| crystal | space group | case | theory | remark | result |
|---|---|---|---|---|---|
| cubic TiIrZnAl | F4̄3m | - | r2SCAN + SOC | The undoped crystal's own electrons and holes change the coefficient by 10 μV/K or more up to 10¹⁹ per cm³ at 600 K and up to 10²⁰ at 900 K, and the second set's often at heavier doping and lower temperature too. Those values hang on the gap, and on giving electrons and holes the same relaxation time. HSE06 gives these bands a gap of 0.71 eV | thermopower S (undoped, T = 300 K) 182 uV/K; thermopower S (undoped, T = 600 K) 95 uV/K; thermopower S (undoped, T = 900 K) 73 uV/K |
| monoclinic Ca₂MnRhO₆ | P2₁/m | - | r2SCAN+U | - | vibrational Helmholtz energy A_vib at 50 K 63 meV per atom; vibrational Helmholtz energy A_vib at 100 K 62 meV per atom; vibrational Helmholtz energy A_vib at 200 K 55 meV per atom; vibrational Helmholtz energy A_vib at 298 K 40 meV per atom; vibrational Helmholtz energy A_vib at 600 K -43 meV per atom; vibrational Helmholtz energy A_vib at 1000 K -210 meV per atom |
| monoclinic Bi₂ZnF₈ | C2/m | - | DFT-r2SCAN | without LO-TO splitting | maximum zone-center phonon frequency (no LO-TO splitting) 531 cm^-1 |
| trigonal AgScP₂Se₆ | P3̄1c | conduction electrons | HSE06 + SOC | - | thermopower at 600 K for a doping level of 1e+18 cm⁻³ -738 uV/K; thermopower at 600 K for a doping level of 1e+19 cm⁻³ -539 uV/K; thermopower at 600 K for a doping level of 1e+20 cm⁻³ -341 uV/K; thermopower at 600 K for a doping level of 1e+21 cm⁻³ -141 uV/K |
| Sr3Si2P4 | C2/c | - | r2SCAN+rVV10 | without LO-TO splitting | maximum zone-center phonon frequency (no LO-TO splitting) 502 cm^-1 |
| cubic Th₃P₄ | I4̄3d | - | HSE06 + SOC | - | thermopower S (undoped, T = 300 K) -226 uV/K; thermopower S (undoped, T = 600 K) -146 uV/K; thermopower S (undoped, T = 900 K) -104 uV/K |
| hexagonal W₂N | P6₃/mmc | - | DFT-r2SCAN | - | centroid of the W-projected phonon DOS 164 cm^-1; centroid of the N-projected phonon DOS 527 cm^-1 |
| monoclinic K₃Cr₁₁S₁₈ | C2/m | temperature: 600 K | DFT-r2SCAN | - | lattice thermal conductivity κ_L 2.2 W m-1 K-1; isotopically pure κ_ph 2.2 W m-1 K-1; lattice thermal conductivity of a polycrystal with 100 nm grains 1.9 W m-1 K-1; lattice contribution to the thermal diffusivity 1.0 mm²/s; C_V/V 2.13 MJ/(m³ K); heat-capacity-weighted anharmonic linewidth-to-frequency ratio in percent 2.4 |